We ran GGA-PBEsol on CuNd2O4 in No. 139 (at 6 GPa) and found that its volume strain εV is -3.613 %.
We ran r²SCAN+D3(BJ) on CAl4Cl6O in No. 160 and found that its cell volume per atom is 25.9 Å³ per atom.